- α-Al₂O₃ [R3̄c], erbium replacing aluminum: DD-RSH-CAM (remark: the carriers may be the host's own) E_ZPL (electron capture, initial charge +1) 8.24 eV, E_rel (e⁻ capture at q = +1) 1.85 eV, average vibrational quantum for electron capture by a centre of charge +1 76 meV, Huang–Rhys factor S (lower bound, electron capture, q = +1) 24.4, classical energy barrier to non-radiative electron capture by the defect in charge state +1 5.51 eV, luminescence band maximum for radiative capture of an electron by the defect with charge +1 6.39 eV